## HgCdTe2 (Cm, no. 8), 300 K
r2SCAN+rVV10 results
50% thermal conductivity accumulation frequency: 18 1/cm
90% thermal conductivity accumulation frequency: 72 1/cm